Crystal & Space group & Case & Method & Remark & Highest phonon wavenumber at q = 0 (without LO–TO splitting) [cm⁻¹] \\
\hline
RhIn2 & Fm-3m & - & DFT-r2SCAN & without LO-TO splitting & 164 \\
alpha-Co & P6$_{3}$/mmc, #194 & +2% uniaxial strain along [1-100], other dimensions held & EAM (force field) & without LO-TO splitting & 349 \\
CoPd & P4/mmm & - & DFT-PBEsol & without LO-TO splitting & 236 \\
Rh$_{2}$ZnAl & Fm$\bar{3}$m, #225 & - & DFT (LDA) & without LO-TO splitting & 312 \\
ScCuS2 & P-421m & - & MACE-MPA-0 (machine-learned potential) & without LO-TO splitting & 343 \\
Cu3Au-type Pt$_{3}$Sn & - & -2% biaxial strain in the (001) plane & rev-vdW-DF2 & without LO-TO splitting & 179 \\
TiRhCu & C2/c, #15 & +4.5% biaxial strain in the (010) plane, other dimensions held & MACE-MPA-0 (machine-learned potential) & without LO-TO splitting & 214 \\
LaAgNiZn & R3m, #160 & - & DFT-r2SCAN & without LO-TO splitting & 194 \\